Simulation summary

Calculations on Ba₅SrSO₅ in #8 with DFT-HSE06 yield a mixing energy relative to Ba₅SrO₆ and Ba₅SrS₆ in the C2/m structure of 63.85 meV/atom.